Simulation summary

Calculations on UV$_{2}$ (Fd$\bar{3}$m) with r2SCAN-L yield a density of states within about 0.4 eV of the Fermi level of 1.751 states/eV per atom.

Calculations on Ca$_{2}$CuGa$_{4}$Ni$_{3}$ (P$\bar{4}$m2) with r2SCAN yield a lattice constant a of 4.189 Å and a lattice constant c of 9.518 Å.

Calculations on a $\mathrm{Cu_{Al}}$ center (site 3 of 3) in h-Al$_{2}$Ti (1 in 24) with r2SCAN yield a lattice constant a of 3.907 Å, a lattice constant b of 12.01 Å, a lattice constant c of 3.991 Å, a mean distance from the doped site to its 12 nearest neighbours of 2.789 Å and a change in volume per atom of -0.665 %.

Calculations on GePtSn(110) surface (F$\bar{4}$3m) (8.8 Å film) with r2SCAN yield a calculated band gap of 0.00 eV.